Simulation summary

amorphous InGaZnO4 with a low mass density of 5.53 g cm⁻³, O atom (bonded to 2 Ga and 1 Zn; 3.31 Å from the defect) at an O vacancy holding one H (charge -1; as H on metal; the missing O was bonded to 1 Ga and 2 Zn; nearest metals Zn at 1.2 Å, Zn at 1.8 Å, Ga at 1.9 Å, Zn at 3.3 Å and Ga at 3.8 Å)
functional: DFT (r2SCAN)
remark: not checked against measurements; a learned potential made the glass; it may ionize in a larger cell; metals trap two of the electrons, and in HSE06 such forms are almost never as stable as charge +1; without the cell's charged background, about 0.2 eV higher per unit of positive charge; with the core hole its sign may differ
initial-state O 1s core-level binding energy shift relative to the O average in the defect-free film: -0.42 eV
initial-state O 1s core-level binding energy shift relative to the same atom in the defect-free structure: -0.16 eV

amorphous InGaZnO_x (In/Ga/Zn molar ratio 2/1/3), O atom (bonded to 2 In and 2 Zn; 2.72 Å from the defect) at interstitial H (charge -1; as H on metal; nearest metals Zn at 1.5 Å, Zn at 1.8 Å, Zn at 1.9 Å, Zn at 2.9 Å and Zn at 3.4 Å)
functional: DFT (r2SCAN)
remark: not checked against measurements; a learned potential made the glass; usually not the lowest form at this charge; includes a lasting rearrangement of the glass; without the cell's charged background, about 0.2 eV higher per unit of positive charge; with the core hole its sign may differ
initial-state O 1s core-level binding energy shift relative to the O average in the defect-free film: -0.25 eV
initial-state O 1s core-level binding energy shift relative to the same atom in the defect-free structure: 0.04 eV

amorphous InGaZnO_x (In/Ga/Zn molar ratio 10/1/1), O atom (neighbours In at 2.11 Å (which has 5 O), In at 2.15 Å (6 O), In at 2.23 Å (4 O), In at 2.38 Å (6 O); 1.89 Å from the defect) at an O vacancy (charge 0; the missing O was bonded to 3 In; nearest metals In at 2.1 Å, In at 2.2 Å, In at 2.8 Å, In at 3.6 Å and In at 3.6 Å)
functional: DFT (r2SCAN)
remark: not checked against measurements; a learned potential made the glass; it may ionize in a larger cell; includes a lasting rearrangement of the glass; with the core hole its sign may differ
initial-state O 1s core-level binding energy shift relative to the O average in the defect-free film: 0.30 eV
initial-state O 1s core-level binding energy shift relative to the same atom in the defect-free structure: 0.79 eV

amorphous InGaZnO_x (In/Ga/Zn molar ratio 1/1/2), O atom (bonded to 1 Ga and 2 Zn; to 1 In, 1 Ga and 1 Zn without the defect; 2.45 Å from the defect) at an O vacancy (charge 0; the missing O was bonded to 1 In and 2 Zn; nearest metals Zn at 1.9 Å, Zn at 2.0 Å, Ga at 2.7 Å, In at 2.7 Å and Zn at 3.5 Å)
functional: DFT (r2SCAN)
remark: not checked against measurements; a learned potential made the glass; with the core hole its sign may differ
initial-state O 1s core-level binding energy shift relative to the O average in the defect-free film: 0.18 eV
initial-state O 1s core-level binding energy shift relative to the same atom in the defect-free structure: 0.09 eV

a-GaZnO (Ga:Zn = 1:2), O atom (bonded to 1 Ga and 2 Zn; to 1 Ga and 3 Zn without the defect; 3.02 Å from the defect) at an O vacancy holding one H (charge -1; as H on metal; the missing O was bonded to 1 Ga and 3 Zn; nearest metals Zn at 1.8 Å, Zn at 1.9 Å, Zn at 1.9 Å, Ga at 2.3 Å and Zn at 3.2 Å)
functional: DFT (r2SCAN)
remark: not checked against measurements; a learned potential made the glass; metals trap two of the electrons, and in HSE06 such forms are almost never as stable as charge +1; without the cell's charged background, about 0.2 eV higher per unit of positive charge; with the core hole its sign may differ
initial-state O 1s core-level binding energy shift relative to the O average in the defect-free film: -0.07 eV
initial-state O 1s core-level binding energy shift relative to the same atom in the defect-free structure: -0.22 eV

a-InGaO (In:Ga = 1:5), O atom (bonded to 1 In and 2 Ga; 2.92 Å from the defect) at interstitial H (charge -1; as H on metal; nearest metals In at 1.8 Å, Ga at 2.5 Å, Ga at 2.7 Å, Ga at 2.9 Å and Ga at 3.0 Å)
functional: DFT (r2SCAN)
remark: not checked against measurements; a learned potential made the glass; usually not the lowest form at this charge; without the cell's charged background, about 0.2 eV higher per unit of positive charge; with the core hole its sign may differ
initial-state O 1s core-level binding energy shift relative to the O average in the defect-free film: -0.23 eV
initial-state O 1s core-level binding energy shift relative to the same atom in the defect-free structure: -0.27 eV

amorphous Ga-Zn oxide (Ga:Zn = 1:5), O atom (bonded to 4 Zn; 3.22 Å from the defect) at an O vacancy (charge +2; the missing O was bonded to 5 Zn; nearest metals Zn at 2.3 Å, Zn at 2.3 Å, Zn at 2.4 Å, Zn at 2.6 Å and Zn at 2.7 Å)
functional: DFT (r2SCAN)
remark: not checked against measurements; a learned potential made the glass; includes a lasting rearrangement of the glass; without the cell's charged background, about 0.2 eV higher per unit of positive charge; with the core hole its sign may differ
initial-state O 1s core-level binding energy shift relative to the O average in the defect-free film: 0.24 eV
initial-state O 1s core-level binding energy shift relative to the same atom in the defect-free structure: 0.07 eV

a-GaZnO (Ga:Zn = 1:1), O atom (bonded to 1 Ga and 3 Zn; 3.84 Å from the defect) at interstitial H (charge -1; as a hydroxyl; nearest metals Ga at 2.3 Å, Zn at 2.4 Å, Zn at 2.6 Å, Zn at 2.7 Å and Zn at 2.9 Å)
functional: DFT (r2SCAN)
remark: not checked against measurements; a learned potential made the glass; metals trap two of the electrons; without the cell's charged background, about 0.2 eV higher per unit of positive charge; with the core hole its sign may differ
initial-state O 1s core-level binding energy shift relative to the O average in the defect-free film: 0.29 eV
initial-state O 1s core-level binding energy shift relative to the same atom in the defect-free structure: 0.13 eV

amorphous Ga-Zn oxide (Ga:Zn = 5:1), O atom (bonded to 3 Ga; 1.94 Å from the defect) at an O vacancy with one H 2.9 Å away (charge -1; as H on metal; the missing O was bonded to 3 Ga; the metals nearest to the vacant site are Ga at 1.6 Å, Ga at 1.6 Å, Ga at 2.1 Å, Ga at 3.4 Å and Ga at 3.4 Å)
functional: DFT (r2SCAN)
remark: not checked against measurements; a learned potential made the glass; metals trap two of the electrons; without the cell's charged background, about 0.2 eV higher per unit of positive charge; with the core hole its sign may differ
initial-state O 1s core-level binding energy shift relative to the O average in the defect-free film: -0.59 eV
initial-state O 1s core-level binding energy shift relative to the same atom in the defect-free structure: -0.36 eV

amorphous InGaZnO_x (In/Ga/Zn molar ratio 1/4/1), O atom (bonded to 3 Ga; 3.75 Å from the defect) at an O vacancy holding one H (charge +1; as H on metal; the missing O was bonded to 2 Ga; nearest metals Ga at 1.8 Å, Ga at 2.4 Å, Zn at 2.7 Å, Ga at 2.9 Å and Zn at 3.0 Å)
functional: DFT (r2SCAN)
remark: not checked against measurements; a learned potential made the glass; without the cell's charged background, about 0.2 eV higher per unit of positive charge; with the core hole its sign may differ
initial-state O 1s core-level binding energy shift relative to the O average in the defect-free film: 0.19 eV
initial-state O 1s core-level binding energy shift relative to the same atom in the defect-free structure: 0.18 eV

amorphous In-Ga oxide (In:Ga = 1:2), O atom (bonded to 1 In and 2 Ga; 3.94 Å from the defect) at interstitial H (charge -1; as H on metal; nearest metals In at 1.9 Å, In at 2.0 Å, Ga at 3.2 Å, Ga at 3.2 Å and In at 3.5 Å)
functional: DFT (r2SCAN)
remark: not checked against measurements; a learned potential made the glass; usually not the lowest form at this charge; includes a lasting rearrangement of the glass; without the cell's charged background, about 0.2 eV higher per unit of positive charge; with the core hole its sign may differ
initial-state O 1s core-level binding energy shift relative to the O average in the defect-free film: 0.22 eV
initial-state O 1s core-level binding energy shift relative to the same atom in the defect-free structure: 0.07 eV

amorphous In-Ga-Zn oxide (In:Ga:Zn = 1:3:6), O atom (bonded to 1 In, 1 Ga and 1 Zn; 2.56 Å from the defect) at interstitial H (charge -1; as a hydroxyl; nearest metals Zn at 2.5 Å, Zn at 2.6 Å, In at 2.7 Å, In at 2.8 Å and In at 3.1 Å)
functional: DFT (r2SCAN)
remark: not checked against measurements; a learned potential made the glass; metals trap two of the electrons, and in HSE06 such forms are almost never as stable as charge +1; without the cell's charged background, about 0.2 eV higher per unit of positive charge; with the core hole its sign may differ
initial-state O 1s core-level binding energy shift relative to the O average in the defect-free film: -0.20 eV
initial-state O 1s core-level binding energy shift relative to the same atom in the defect-free structure: -0.45 eV